Calculated properties

r²SCAN+rVV10 predicts that SrCa₂Pb₄S₇ (C2/m) has a formation energy of -1.43 eV/atom.

r²SCAN+rVV10 predicts that Hᵢ in TbYAs₂ (P4/mmm) has a binding energy for single-H insertion of -0.83 eV and a volume change on inserting one H atom of 1.6 Å^3.

r²SCAN+rVV10 predicts that BiIn2O2F5 (Cmc21) has a volume of 12.9 Å³/atom.

r²SCAN+U predicts that Th₂V₂O₉ (Cmce) has a magnetization M of 0.00 μB/atom.

r²SCAN gives SrCe₂O₄ (Pnma) a bulk elastic modulus of 83 GPa.

HSE06 gives NaBaSnTaO₆ (P4₂/mmc) a magnetization M of 0.00 μB/atom.

r²SCAN gives MoC (molybdenum monocarbide) (P2₁3) a shear modulus G of 144 GPa and a Young's modulus of elasticity of 368 GPa.

r²SCAN+rVV10 predicts that Pb₂₁V₇O₂₇(PO₄)₇Te (R3) has a volume of 14.7 Å³/atom.

r²SCAN gives Ce2Lu2O7 (Fd-3m) a bulk elastic modulus of 175 GPa.

r²SCAN gives Sc₂CoAl₃ (P6₃/mmc) a formation energy of -0.54 eV/atom.

r²SCAN gives the (001) surface of LiInSiO4 (Pnma) a surface energy γ of 1.16 J m⁻².

r²SCAN gives Vac_Pt (q = 0) in Pt₅Al₃ (Cmmm) a total magnetic moment change ΔM upon vacancy formation of 0.00 μB.

r²SCAN predicts that Ba8Bi4ScGa3O24 (I4/mmm) has a bulk elastic modulus of 139 GPa.

r²SCAN+rVV10 gives InW₃Te₃ (P6₃/m) a magnetization M of 0.00 μB/atom.

r²SCAN predicts that the Hf₃NiPt₂(101) surface (Pnma) (ISPIN = 1) has a vacuum work function of 3.96 eV.

HSEsol predicts that KCd₂₆Se₂₆I (F4̄3m) has a calculated electronic band gap of 1.31 eV.